Computed values

monoclinic Ba2CaB2O6 (space group No. 12), -3% biaxial strain in the (001) plane, other dimensions held
functional: DFT (PBEsol)
mean distance to the nearest neighbour: 1.693 Å
shortest distance from O to its first shell of neighbours: 1.375 Å
longest distance from O to its first shell of neighbours: 1.382 Å

tetragonal CaCu2O2 (calcium copper oxide) (space group No. 141), +2.25% shear strain between [110] and [001]
functional: DFT (PBE)
mean distance to the nearest neighbour: 1.941 Å

PdSe2 (space group Pa-3), -1.5% biaxial strain in the (111) plane, other dimensions held
functional: DFT (PBE)
mean distance to the nearest neighbour: 2.485 Å
shortest distance from Se to its first shell of neighbours: 2.429 Å
longest distance from Se to its first shell of neighbours: 2.609 Å

hexagonal SnSeTe (space group No. 187), on the lattice of MoSeTe
functional: rev-vdW-DF2
mean distance to the nearest neighbour: 2.936 Å
mean distance from the Sn site to its 6 nearest neighbours: 2.953 Å

PbSrPt2O6 (space group P-6m2), on the lattice of BaSrPt2O6
functional: r2SCAN meta-GGA
mean distance to the nearest neighbour: 2.187 Å
mean distance from the Pb site to its 6 nearest neighbours: 2.783 Å

monoclinic ordered Ga0.25Al0.75P0.5As0.5 (space group No. 6), +2.4% uniaxial strain along [001], other dimensions held
functional: DFT (PBEsol)
mean distance to the nearest neighbour: 2.412 Å
shortest distance from P to its first shell of neighbours: 2.400 Å
longest distance from P to its first shell of neighbours: 2.410 Å

Ta2CoNiSi2 (space group R3m), +3.38% shear strain between [11-20] and [1-100]
functional: DFT (PBEsol)
mean distance to the nearest neighbour: 2.392 Å
shortest distance from Ta to its first shell of neighbours: 2.394 Å
longest distance from Ta to its first shell of neighbours: 2.444 Å

orthorhombic ZrO2 (zirconium oxide) (space group No. 29), +3% biaxial strain in the (100) plane, other dimensions held
functional: DFT (PBE)
mean distance to the nearest neighbour: 2.101 Å
shortest distance from O to its first shell of neighbours: 2.079 Å
longest distance from O to its first shell of neighbours: 2.420 Å

rhombohedral Ga2NP (space group No. 160), on the lattice of Al2NP
functional: DFT (PBE)
mean distance to the nearest neighbour: 2.058 Å
mean distance from the Ga site to its first shell of neighbours: 2.051 Å

trigonal ordered W0.5Mo0.5S1.5Se0.5 (space group No. 156), +1.6% biaxial strain in the (0001) plane, other dimensions held
functional: PBE+D3(BJ)
mean distance to the nearest neighbour: 2.438 Å
shortest distance from Se to its first shell of neighbours: 2.536 Å
longest distance from Se to its first shell of neighbours: 2.536 Å

rhombohedral Bi, +1.5% shear strain between [1-100] and [0001]
functional: DFT-LDA
mean distance to the nearest neighbour: 3.050 Å
shortest distance from Bi to its first shell of neighbours: 3.050 Å
longest distance from Bi to its first shell of neighbours: 3.467 Å

trigonal CdZn2O3 (cadmium zinc oxide) (space group No. 156), on the lattice of MgZn2O3
functional: r2SCAN meta-GGA
mean distance to the nearest neighbour: 1.952 Å
mean distance from the Cd site to its 4 nearest neighbours: 2.093 Å

trigonal Nb8Al2C3N3 (space group No. 164), +2.25% uniaxial strain along [0001], other dimensions held
functional: DFT (PBE)
mean distance to the nearest neighbour: 2.284 Å
shortest distance from Nb to its first shell of neighbours: 2.152 Å
longest distance from Nb to its first shell of neighbours: 2.283 Å

tetragonal W-Nb-Co compound WNbCo6 (space group No. 123), +3.6% biaxial strain in the (001) plane, other dimensions held
functional: r2SCAN meta-GGA
mean distance to the nearest neighbour: 2.560 Å
shortest distance from Co to its first shell of neighbours: 2.541 Å
longest distance from Co to its first shell of neighbours: 2.623 Å

CdSnSe2 (space group P4mm)
functional: rev-vdW-DF2
mean distance to the nearest neighbour: 2.771 Å
lattice constant a: 5.253 Å
lattice constant c: 3.947 Å
mean distance from the Se site to its 4 nearest neighbours: 2.835 Å

Pb3Si5 (space group P3m1), +1.5% shear strain between [11-20] and [1-100]
functional: rev-vdW-DF2
mean distance to the nearest neighbour: 2.491 Å
shortest distance from Si to its first shell of neighbours: 2.324 Å
longest distance from Si to its first shell of neighbours: 2.348 Å

Mg5Zn2O7 (space group C2/m), +4.5% uniaxial strain along [010], other dimensions held
functional: r2SCAN meta-GGA
mean distance to the nearest neighbour: 2.101 Å
shortest distance from O to its first shell of neighbours: 2.094 Å
longest distance from O to its first shell of neighbours: 2.206 Å

monoclinic ordered Zr0.5Ti0.5V2Si6 (space group No. 3), +2.25% shear strain between [100] and [010]
functional: r2SCAN meta-GGA
mean distance to the nearest neighbour: 2.492 Å
shortest distance from V to its first shell of neighbours: 2.462 Å
longest distance from V to its first shell of neighbours: 2.771 Å

PtPdS4 (platinum palladium sulfide), freestanding sheet, +3% biaxial strain in its plane
functional: DFT (PBEsol)
mean distance to the nearest neighbour: 2.390 Å
height between the outermost atoms: 2.328 Å
shortest distance from Pt to its first shell of neighbours: 2.388 Å
longest distance from Pt to its first shell of neighbours: 2.392 Å

trigonal NbPt2S2Te4 (space group No. 156), +2% biaxial strain in the (0001) plane, other dimensions held
functional: PBE+D3(BJ)
mean distance to the nearest neighbour: 2.625 Å
shortest distance from S to its first shell of neighbours: 2.512 Å
longest distance from S to its first shell of neighbours: 2.548 Å

Ga2Al3P3As2 (space group Cm), -4.5% biaxial strain in the (100) plane, other dimensions held
functional: DFT (PBE)
mean distance to the nearest neighbour: 2.329 Å
shortest distance from Al to its first shell of neighbours: 2.316 Å
longest distance from Al to its first shell of neighbours: 2.413 Å

orthorhombic ZrTaNbN3 (zirconium tantalum niobium nitride) (space group No. 38), +1.5% uniaxial strain along [100], other dimensions held
functional: DFT (PBEsol)
mean distance to the nearest neighbour: 2.200 Å
shortest distance from Zr to its first shell of neighbours: 2.254 Å
longest distance from Zr to its first shell of neighbours: 2.307 Å

ZnIn2S4 (zinc indium sulfide), freestanding sheet, +3% uniaxial strain along a shortest lattice vector
functional: DFT-LDA
mean distance to the nearest neighbour: 2.391 Å
height between the outermost atoms: 9.204 Å
shortest distance from In to its first shell of neighbours: 2.386 Å
longest distance from In to its first shell of neighbours: 2.740 Å
transverse strain in the plane: -1.503 %

tetragonal CaSnO2S (space group No. 123), on the lattice of CaTiO2S
functional: DFT (PBE)
mean distance to the nearest neighbour: 2.213 Å
mean distance from the Sn site to its 4 nearest neighbours: 1.945 Å